According to hybrid DFT (HSE06), N substituting for C in Ti4ZnGeC2 (P-6m2) (1 in 8) has a substitution energy of -1.75 eV. At the hybrid DFT (HSE06) level, substitutional bromine on the chlorine site (next to 3 K, 1 Rb and 2 Tl) in monoclinic RbK2TlCl4 (rubidium potassium thallium chloride) (No. 10) (1 in 16) shows a substitution energy of 0.29 eV.